Simulation summary

crystal & space group & method & theoretical minimum vertical gap between the valence and conduction bands [eV] & theoretical Eg (with SOC) [eV] \\
\hline
monoclinic K2SrThS4 (potassium strontium thorium sulfide) & P2/m & r2SCAN+rVV10 & 2.73 & 2.71 \\